Simulation summary

bixbyite In2O3 (Ia-3), Al on In's site next to Zn on In's site, charge -1, on the In site with 6 O at 2.18 Å and the In site with 6 O at 2.13 to 2.23 Å, atom: O with 1 Al at 1.92 Å, 2 In at 2.12 to 2.19 Å and 1 Zn at 2.35 Å, 1.9 Å from the defect
functional: r²SCAN
QTAIM atomic charge of O in the ground state: -1.39 e
O Bader charge variation ΔQ with respect to the perfect lattice: -0.10 e

PH3 on Rh(100)
functional: detailed balance with unit sticking on optB88-vdW//rev-vdW-DF2
remark: the same calculation in rev-vdW-DF2 missed its lab check on binding energies
desorption rate constant at 200 °C, log10(k/s⁻¹): -2.4
desorption rate constant at 300 °C, log10(k/s⁻¹): 0.7
desorption rate constant at 400 °C, log10(k/s⁻¹): 2.7

freestanding HfO2 membrane with (-101) faces and 8 cation layers, derived from the monoclinic P21/c polymorph, 3 NH3(ads) per side per cell, cell area 35 Å²
functional: r2SCAN+rVV10
remark: not checked against measurements; some molecules are loosely bound and turn easily; sensitive to the arrangement of H
abs(E_vac(top face) − E_vac(bottom face)): 0.01 eV
ionisation energy change ΔIE from the bare film (bulk band-edge reference, two-face average): -2.32 eV

bare Ir(111), ordered monolayer of the alkyne C10H18 (R-C≡CH → RCC* + ½ H2, R = octyl)
functional: r2SCAN+rVV10 on rev-vdW-DF2 geometries
remark: not checked against measurements; a thicker slab probably binds a little more strongly; a small difference, which magnifies errors
reaction energy per additional molecule as coverage goes from 3.93 to 4.49 nm⁻² (negative if favourable): -1.9 eV
reaction energy per additional molecule as coverage goes from 4.49 to 5.24 nm⁻² (negative if favourable): -0.8 eV

Ga on Hf's site near the interface of amorphous HfO2 on amorphous InGa3Zn2O8, 5.8 Å into the amorphous HfO2 from interface 2, at a site bonded to 7 O, Fermi level at the VBM of amorphous InGa3Zn2O8, against α-Ga and hcp Hf
functional: HISS
remark: one site in one model; includes a wider rearrangement of the stack; a hybrid's energy for a metal is a doubtful reference; not checked against measurements
ΔE_f, charge state -1: 8.78 eV

alpha-Al2O3 (R-3c, no. 167), Zn(Al)-Zn(Al) associate, charge 0, spin 1, about Ci symmetry, nucleus: Al with 6 O at 1.84 to 2.00 Å, 1.85 Å from the atom with the most spin, mean of 2 alike
functional: HSE06
remark: HSE06, which gave the structure, may spread the hole too far
²⁷Al C_Q: 2.30 MHz
quadrupolar asymmetry parameter η_Q: 0.49
spin density integrated over the atom's Voronoi cell: -0.005 electrons
site-projected net spin of s character (PAW sphere): -0.002 electrons
net p-electron spin within the atom's projector augmented-wave sphere: -0.004 electrons
d contribution to the site's PAW-sphere spin magnetisation: -0.001 electrons

WO3 in the amorphous state, one Ar atom, lowest-energy interstitial site of one cell, centre 3.15 Å from the nearest pristine host atom, shortest contact with the host Ar···O 3.19 Å
functional: rev-vdW-DF2 on r2SCAN+rVV10 geometries
remark: not checked against measurements; a learned potential made the glass; its cells are open ones, with large voids
solution energy (relative to the free gas, negative if bound): -0.22 eV

amorphous In-Ga-Zn-O (In:Ga:Zn = 5:1:3), O atom (bonded to 3 In and 1 Zn at 1.98 to 2.27 Å), undefected host, quenched structure no. 6
functional: r2SCAN with semicore states
remark: such values missed their lab check; a learned potential made the glass
¹⁷O quadrupole coupling C_Q (eQV_zz/h): -2.25 MHz

V_N near the SiO2/GaN(1-100) interface, GaN side of interface 1, depth 1.7 Å, 4 Ga first neighbours
functional: HISS
remark: one site in one model; the defect moves or rebonds away from this site; its rebonding leaves an atom further out short of a bond; the same calculation in HSE06 missed its lab check
effective correlation energy U for defect charge q = +1: 4.03 eV

CH2CCH2* → CH2CCH* + H* on the Al-terminated NiAl(100) surface
functional: optB88-vdW//rev-vdW-DF2
remark: not checked against measurements
ΔE of reaction with adsorbates at infinite separation: -0.24 eV

Ge (Fd-3m, no. 227), ordered alloy formed by replacing 1 out of every 16 Ge atoms with As, neutral Ge15As supercell, space group F-43m, (111)[11-2] shear, all other stress components relaxed
functional: HSE06 on r2SCAN geometries
remark: not checked against measurements; a rough estimate, from a coarse k-mesh; earlier instabilities weren't tested
ideal shear strength (estimated at the r2SCAN peak strain): 6.03 GPa

non-crystalline Ga-Zn oxide of metal composition Ga:Zn = 5:1, O atom (bonded to 2 Ga and 1 Zn; 2.87 Å from the defect) at an O vacancy (charge +2; the missing O was bonded to 3 Ga; nearest metals Ga at 2.0 Å, Ga at 2.2 Å, Ga at 2.2 Å, Ga at 3.1 Å and Ga at 3.6 Å)
functional: LAK on r2SCAN geometries
remark: such values missed their lab check; a learned potential made the glass
¹⁷O quadrupole coupling C_Q (eQV_zz/h): 4.70 MHz

HfZrO4 (Pc), C on O's site next to Sc on Hf's site, an ordered alloy, in its lowest form at each charge
functional: DD-r2SCAN
remark: the pair may not be bound; its two charges lie on unlike sites or axes; not checked against measurements
(-1/-3) thermodynamic transition level above the valence band edge: 3.83 eV
linear pressure coefficient of ε(-1/-3) − E_VBM: 13 meV/GPa
d(E_C − E_T)/dp, -1/-3 level: 0 meV/GPa

amorphous indium zinc oxide (1:1 In:Zn) with one O replaced by F, original O-site coordination: 1 Zn + 3 In at 1.93, 2.11, 2.13 and 2.62 Å, respectively
functional: DD-PBE0
remark: a learned potential made the glass; not checked against measurements; one site in one model
Fermi level, counted upwards from the conduction band minimum, at which the ion takes two electrons and parts into a neutral O vacancy and a distant ion (charge +1): 0.34 eV

Ba-doped SrTiO3 perovskite (4 Ba replacing Sr per 8 f.u.), one quasi-random cell, (110) film at -2% biaxial strain, space group Ama2, pseudocubic axes a ≤ b
functional: PBEsol on r2SCAN+rVV10 geometries
remark: not checked against measurements; for one orientation of the dopants
site-averaged aa component of the Ti Born effective charge tensor: 6.64 e
average Born effective charge of Ti along the b axis: 6.64 e
Born effective charge along c averaged over all Ti ions: 7.23 e
site-averaged aa component of the O Born effective charge tensor: -3.11 e
average Born effective charge of O along the b axis: -3.11 e
Born effective charge along c averaged over all O ions: -3.30 e

Ir(111)/Si-terminated 3C-SiC(111) coincidence interface containing Ag, solute coverage 1 atom per 0.77 nm², 4:3 coincidence cell, 30° rotation, SiC strained 1.9% and 1.9%
functional: r²SCAN
remark: this method missed its lab check; an idealized interface, with no sites tried inside the SiC; the conductor would break within itself first
Rice-Wang ΔW_sep per solute, solute retained on the cleaved Ir surface (< 0 embrittling): -0.46 eV
W_sep(segregated) − W_sep(clean), solute on the Ir free surface: -0.10 J m⁻²

the reaction Mo((CH3)3CN)2(N(CH3)2)2(g) + 8/3 SiH3Cl(g) → MoSi2(s) + 2/3 SiCl4(g) + 2 CH3C(CH2)CH3(g) + 2 CH3NCH2(g) + 6 H2(g) + N2(g)
functional: ωB97M-V with measured sublimation enthalpies and rev-vdW-DF2's formation energy of the solid
remark: this method missed its lab check
ΔH_298K for the reaction: -0.16 eV

Al3Zr (I4/mmm, no. 139), freestanding 2.8-nm-thick (001)-oriented thin film, D0₂₃-type film of 19 atomic planes, Al termination on both sides, surface cut 2.14 Å above the first Al/Zr plane beneath, T = 300 K, I ∥ [010]
functional: PBEsol + non-self-consistent spin-orbit coupling on rescaled r2SCAN geometries
remark: not checked against measurements
Sharvin conductance per unit width with E_F shifted by -0.2 eV: 14.5 G₀/nm
Sharvin conductance per unit width with E_F shifted by -0.1 eV: 15.6 G₀/nm
Sharvin conductance per unit width with E_F shifted by +0.1 eV: 17.2 G₀/nm
Sharvin conductance per unit width with E_F shifted by +0.2 eV: 18.2 G₀/nm

3C-SiC (F-43m, no. 216), Ru(Si), net spin moment: 1 μB for charge +1, 0 μB for charge 0
functional: r²SCAN
mass-weighted structural difference ΔQ = (Σ m_i ΔR_i²)^½ between charge states +1 and 0: 0.45 amu^½ Å
largest single-atom relaxation between charge states +1 and 0: 0.03 angstrom

single silicon atom on the (111) face of palladium
functional: transition-state theory on RPBE with PBEsol's prefactor
remark: the same calculation in r2SCAN+rVV10 missed its lab check on barriers; the slab's magnetism may be an artefact
k_hop per path along the easiest direction (T = 25 °C): 1.1e+09 s⁻¹
k_hop per path along the easiest direction (T = 100 °C): 6e+09 s⁻¹
k_hop per path along the easiest direction (T = 250 °C): 4.2e+10 s⁻¹
k_hop per path along the easiest direction (T = 400 °C): 1.2e+11 s⁻¹

aqueous cleavage of the Sn-O bond of Sn(CH3)2(OH)-OSn(OH)2CH3 (a cluster model of a tin-oxo resist) by water, extra explicit H2O: 3, medium: pure water, reaction: hydrolysis
functional: LC-ωPBE-D3(BJ)/SMD//B3LYP-D4
remark: this method missed its lab check; rough, as its top isn't a saddle; the metal has fewer neighbors than in many solids, so may react far more easily than its film; the metal may hold too few waters; ωB97M-V's barriers on metals are below measured ones; forms with a further bridge, which can be much lower, were left out
ΔG‡ at 25 °C (maximum rise in G from the reactants or any prior minimum): 21.9 kJ/mol
log10 of the reaction rate per bond in 1/s from the Eyring equation for pure water at 25 °C: 9.0

bare WC(0001), ending in W, ordered monolayer of the amine C18H39N (R-NH2 → RNH2*, R = octadecyl), 4.55 molecules per nm², 1 per cell
functional: r2SCAN+rVV10 on rev-vdW-DF2 geometries
remark: this kind of calculation missed its lab check; such changes were mostly too negative
ΔWF upon coating: -2.98 eV

B at the coincidence interface of Ir(111) with N-terminated WC-type TaN(0001), one solute atom per 1.02 nm², matched at 16:13 surface cells, rotated by 13.9°, TaN strained by 2.7% and 2.7%
functional: RPBE
remark: the same calculation in r2SCAN missed its lab check; an idealized interface, with no sites tried inside the TaN; the fracture surfaces are metastable
free-surface minus interface segregation energy per solute atom (Rice-Wang, negative = embrittling), with the solute on the TaN fracture surface: -0.15 eV

gas-phase protolysis MoHCp(CO)3 + HI → MoHI(CO)3 + CpH
functional: ωB97M-V//ωB97X-D3(BJ)
remark: this method missed its lab check on transition metals' reaction enthalpies
enthalpy of reaction at 298 K: 134.6 kJ/mol
Gibbs free energy change for the reaction at 100 °C and 1 bar: 116.8 kJ/mol
Gibbs free energy change for the reaction at 200 °C and 1 bar: 112.3 kJ/mol
Gibbs free energy change for the reaction at 300 °C and 1 bar: 107.9 kJ/mol
Gibbs free energy change for the reaction at 400 °C and 1 bar: 103.7 kJ/mol